| formula | symmetry | method | result |
|---|---|---|---|
| BaCuZn2 | R3m, #160 | DFT (PBEsol) | intrinsic resistivity at 300 K 30.9 μΩ cm |
| Al3Ga2P3Se3 | Pmm2, #25 | SCAN+rVV10 | E_f -0.72 eV per atom |